Calculated properties

Compound	Space group	System	Theory	Work function φ [eV]
MnSb	P63/mmc	(10-10) surface, 10.3 Å film	vdW-DF2	4.62
palladium nickel germanide (PdNiGe2)	Pmc2_1	(010) face, d_slab = 12.0 Å	GGA-PBEsol	4.37
MoS2	-	Sb substituting for Mo in a sheet, 1 in 12	GGA-PBE	5.63
ZrPtSi	F-43m	(110) surface, 4.3 Å film	GGA-PBE	3.47